Task: estimate the a collision-limit estimate on CCSD(T)//PBE0-D3(BJ) result for the gas-phase reaction InCl2(NMe2) → InCl2 + NMe2 (remark: not checked against measurements).
Answer: log10 of the upper limit to the high-pressure-limit rate constant (s⁻¹) at 200 °C -6.8, log10 of the upper limit to the high-pressure-limit rate constant (s⁻¹) at 300 °C -2.2 and log10 of the upper limit to the high-pressure-limit rate constant (s⁻¹) at 400 °C 1.0

Q: What does DFT-LDA give for wurtzite GaN doped with 33.3% Dy on the cation sites (zero stress, one Ga$_{32}$Dy$_{16}$N$_{48}$ special quasirandom structure (SQS), single-domain) (remark: not checked against measurements)?
A: The elastic stiffness C$_{11}$ is 239 GPa, the elastic stiffness C$_{12}$ is 131 GPa, the elastic stiffness C$_{13}$ is 123 GPa, the elastic stiffness C$_{33}$ is 222 GPa and the elastic stiffness C$_{44}$ is 61 GPa.

Q: What does PBEsol ΔSCF on r²SCAN+rVV10 geometries give for an O atom (bonded to H and O, and to Hf of the surface; donating an H bond to O) of intact adsorbed H2O2 on non-crystalline HfO$_{2}$ carrying 6.7 OH per nm² of surface (at a coverage of 0.84/nm²) (remark: its lab check passed, but had no case like this; one small patch, and a learned potential made the glass; less sure, as electrons probably drifted into a level that the hole pulls down)?
A: The O 1s core-level binding energy (CLBE, from the surface's pre-adsorption vacuum level, aligned to one measured peak) is 538.23 eV and the O 1s chemical shift referenced to the substrate's own O 1s line is 3.72 eV.

Q: What does harmonic transition-state theory on r²SCAN+rVV10//rev-vdW-DF2 give for the bond scission of adsorbed CH$_{3}$C(C)C(C)CH$_{3}$ that gives CH$_{3}$C(C)C(C)CH$_{2}$* and H* on ruthenium (0001) (remark: the same calculation in rev-vdW-DF2 missed its lab check on barriers)?
A: The log10 k$_{f}$(200 °C) in s⁻¹ is 6.6, the log10 k$_{f}$(300 °C) in s⁻¹ is 7.7, the log10 k$_{f}$(400 °C) in s⁻¹ is 8.5 and the base-10 logarithm of the per-site reverse rate constant in s⁻¹ at 300 °C and unit coverages is 5.4.

Q: What does HSE06 on r²SCAN+rVV10 geometries give for zinc blende Al0.75Sc0.25N with Ga on 50% of the cation sites (stress-free, one quasi-random Ga24Sc12Al12N48 cell) (remark: this method missed its lab check)?
A: The theoretical band gap (counting any defect levels) is 4.13 eV.

Task: estimate the HSE06 hybrid DFT result for an O vacancy (charge +1; the missing O was bonded to 2 In and 1 Ga; nearest metals Ga at 1.7 Å, In at 1.9 Å, In at 2.7 Å, Ga at 3.1 Å and Ga at 3.2 Å) in amorphous indium gallium oxide with an atomic In:Ga ratio of 1:1 (remark: not checked against measurements; a learned potential made the glass).
Answer: energy relative to the average of the two neighboring charge states (positive if this form is never stable) 1.00 eV

Q: What does LAK on r²SCAN geometries give for an O atom (bonded to 1 In and 2 Ga; 1.60 Å from the defect) at interstitial H (charge -1; as a hydroxyl; nearest metals Ga at 2.3 Å, In at 2.5 Å, Ga at 2.6 Å, In at 2.8 Å and Ga at 2.9 Å) in amorphous multicomponent oxide with In, Ga and Zn cations in a mole ratio of 1:2:1 (remark: such values missed their lab check; a learned potential made the glass; it may ionize in a larger cell; metals trap two of the electrons, and in HSE06 such forms are almost never as stable as charge +1; includes a lasting rearrangement of the glass)?
A: The ¹⁷O C_Q is 4.37 MHz.

Task: estimate the HSE06-D3(BJ)//r²SCAN+rVV10 result for an inhibitor layer of dichlorodimethylsilane (bound by SiMe2Cl2 + H* → SiC2H6Cl* + HCl) on non-crystalline Al$_{2}$O$_{3}$ with 7.2 surface OH groups per square nanometer (simulation cell cross-section 1.11 nm²) (remark: r2SCAN+rVV10 missed its lab check on layers' densities and losses; one patch of a glass that a learned potential made; the slab has a lower form).
Answer: number of molecules per unit area at saturation (until sites run out or further molecules gain over 1.0 eV less than the first) 3.6 molecules per nm²

Task: estimate the RPBE//rev-vdW-DF2 result for CH$_{2}$NH$_{2}$* → CH$_{2}$NH* + H* on the Al-terminated Al$_{3}$Ta(110) surface.
Answer: forward activation barrier from the adsorbed reactant 1.22 eV

Task: estimate the r2SCAN meta-GGA result for an O atom (bonded to 2 Ga and 1 Zn; 2.96 Å from the defect) at interstitial H (charge -1; as H on metal; nearest metals Zn at 1.6 Å, In at 1.8 Å, In at 3.4 Å, In at 3.4 Å and Zn at 3.4 Å) in amorphous InGaZnO$_{4}$ generated with a cooling rate of 3 K/ps (remark: such values missed their lab check; a learned potential made the glass; usually not the lowest form at this charge; includes a lasting rearrangement of the glass).
Answer: ¹⁷O C_Q -3.50 MHz and asymmetry parameter of the nuclear quadrupole interaction 0.36

Task: estimate the r²SCAN+rVV10 result for the reaction N-SiH2(NEt2)* + NH3 → N-SiH2(NH2)* + HNEt2 (co-reactant's ligand exchange; following N-H* + SiH2(NEt2)2 → N-SiH2(NEt2)* + HNEt2; the grafted Si is bonded to one NH of the surface) on β-Si$_{3}$N$_{4}$(0001) surface with 6.0 NH$_{2}$/nm² and 6.0 NH/nm² (periodic surface cell, 1.50 nm²) (remark: this method missed its lab check on barriers).
Answer: activation energy from the adsorbed state 1.42 eV, apparent barrier referenced to separated reactants 1.11 eV, barrier for the back reaction of the adsorbed products 1.32 eV and ΔE‡_overall, largest rise from any state to a subsequent one, desorption step included 1.42 eV

Q: What does r²SCAN-D4/SMD//B3LYP-D4 give for the aqueous reaction HF + H6O5Si3 (SMILES O[Si]1(O)O[SiH2]O[SiH2]O1) → SiF(OH)2(OSiH2OSiH2OH) (undissociated solutes at 1 mol L⁻¹ in pure water, no explicit solvent molecules) (remark: checked against only a few measurements; the continuum hydrates HF too weakly)?
A: The ΔG$_{rxn}$ at 25 °C is -27.4 kJ/mol.